{"formula": "NpNi4Cd", "sg": "F-43m", "xc": "r2SCAN", "largest atomic magnetic moment [μ_B]": 3.07, "magnetic polarization J [T]": 0.00, "magnitude of the spin polarisation P at the Fermi energy [%]": 0.0, "energy gain of the FM state over the most stable alternative spin configuration [meV per magnetic atom]": -14}